First-principles data

formula & symmetry & case & measured & functional & remark & result \\
\hline
orthorhombic PuSb$_{2}$ & Cmce, #64 & - & - & HSEsol & - & average DOS within approximately ±0.4 eV of the Fermi level 0.312 states/eV per atom; degree of spin polarisation around E$_{F}$ 1.87 %; largest local magnetic moment (spin contribution) 4.857 μ_B \\
tetragonal Y$_{2}$ScAg & P4/mmm, #123 & - & - & GGA-PBEsol & - & elastic stiffness constant C$_{13}$ 51.83 GPa; elastic stiffness constant C$_{33}$ 60.05 GPa; elastic stiffness constant C$_{44}$ 42.25 GPa; polycrystalline Poisson's ratio ν (Hill average) 0.319; speed of sound (longitudinal, polycrystalline) 4.020 km/s; aggregate shear-wave velocity V$_{S}$ 2.071 km/s \\
orthorhombic Ca$_{2}$Cu$_{3}$Zn & Fmmm, #69 & - & - & r2SCAN+rVV10 & - & average DOS within approximately ±0.4 eV of the Fermi level 0.432 states/eV per atom \\
tetragonal ZnIn$_{2}$Se$_{4}$ & I4$_{1}$/amd, #141 & zinc-site gallium, on 1 of 4 sublattice sites & - & r2SCAN+rVV10 & - & ΔE$_{sub}$ 0.83 eV \\
ScHfAu$_{4}$ & - & (010)-oriented film, t$_{film}$ ≈ 9 Å, surface ∥ parent {100}_tet & - & HSE & - & work function Φ 4.12 eV \\
orthorhombic Cs$_{2}$PdH$_{2}$ & Pnnm, #58 & (0 0 1)-oriented surface, 13.6 Å thin film & - & optB88-vdW & - & EA 1.66 eV \\
rhombohedral Sr$_{8}$RuIrO$_{12}$ & R$\bar{3}$, #148 & - & - & PBEsol+DMFT & - & largest long-lived d-shell local moment in the paramagnetic state 2.511 μ_B; largest unscreened (instantaneous) d-shell local moment 2.794 μ_B \\
orthorhombic HfSnS$_{3}$Se & Imm2, #44 & - & - & RS-DDH & - & calculated largest eigenvalue gap in the neighborhood of the Fermi level 0.921 eV; calculated energy gap between occupied and unoccupied states 0.921 eV \\
triclinic YAu$_{3}$Ga$_{2}$ & P$\bar{1}$, #2 & neutral gallium interstitial, 24-atom supercell, referenced to the pure elements & - & PET-MAD-S 1.6 (machine-learned potential) & - & ΔE$_{f}$ 0.56 eV \\
Hf4CN3 & P-3m1 & - & - & r2SCAN+D3(BJ)-ATM & - & average DOS within approximately ±0.2 eV of the Fermi level 0.226 states/eV per atom \\
tetragonal ordered SrS$_{0.2}$Se$_{0.8}$ & I4/mmm, #139 & neutral vacant selenium site (site 1 of 2), 30 atoms per supercell & - & N12 & - & total spin moment m$_{s}$ of the cell 0.000 μ_B; largest local magnetic moment (spin contribution) 0.000 μ_B \\
orthorhombic TaPtTe$_{5}$ & Cmcm, #63 & - & - & SOGGA & - & average DOS within approximately ±0.4 eV of the Fermi level 0.279 states/eV per atom \\
D019 MoIr$_{3}$ & - & iridium-site silicon, on 1 of 18 sublattice sites & - & GGA-PBEsol & - & average DOS within approximately ±0.4 eV of the Fermi level 0.672 states/eV per atom \\
NiAs-type AlAs & - & arsenic-site silicon, on 1 of 36 sublattice sites & - & GGA-PBEsol & - & ΔE$_{sub}$ 1.25 eV \\
Mg$_{4}$In$_{3}$Ga$_{2}$ & - & (110)-oriented film, ca. 8 Å thick, in the ordered crystal's own setting & - & GGA-PBEsol & - & cell parameter a 5.314 Å; b-axis length 9.376 Å; mean nearest-neighbour (NN) spacing 2.830 Å; thickness between the outermost atoms 6.709 Å \\
chalcopyrite CdGeAs2 & I-42d & Be substituting for Cd, 1 in 8 & - & PET-OMat-S (machine-learned potential) & - & ΔE$_{sub}$ 0.21 eV \\
RuGa2 & Fddd & - & band gap = 0.42 eV (thermal gap) & HSE & - & calculated largest eigenvalue gap in the neighborhood of the Fermi level 0.572 eV; calculated energy gap between occupied and unoccupied states 0.572 eV \\
rhombohedral Ni$_{2}$CuAl$_{4}$ & R3m, #160 & - & - & HSE & doubtful: it includes the strain energy of another functional's geometry & heat of formation -0.20 eV per atom \\
rhombohedral Mg$_{2}$CdTeO$_{6}$ & R3, #146 & neutral vacant magnesium site (site 2 of 2), 40 atoms per supercell & - & PBEsol+D3(BJ) & - & total spin moment m$_{s}$ of the cell 1.992 μ_B; largest local magnetic moment (spin contribution) 0.150 μ_B \\
monoclinic FeAsO$_{4}$ & C2, #5 & - & - & GGA-PBEsol & - & cell parameter a 7.461 Å; b-axis length 7.855 Å; c-axis length 5.276 Å \\
rhombohedral LiSnAs & R$\bar{3}$m, #166 & (10$\bar{1}$1)-oriented surface, 14.4 Å thin film & - & GAM & - & ionisation energy 3.48 eV \\
orthorhombic CaNiIn$_{2}$ & Cmcm, #63 & (0 0 1)-oriented surface, 15.0 Å thin film & - & HSEsol & - & calculated VBM–CBM gap 0.00 eV \\
trigonal Y$_{3}$Co$_{2}$ & P$\bar{3}$m1, #164 & (10$\bar{1}$1)-oriented surface, 9.8 Å thin film & - & DFT-LDA & - & average DOS within approximately ±0.2 eV of the Fermi level 0.766 states/eV per atom \\
K2NiF4-type Ca2SiO4 & I4/mmm & H substituting for O (next to 2 Si), 1 in 20 & - & MACE-MPA-0 (machine-learned potential) & - & ΔE$_{sub}$ 5.70 eV \\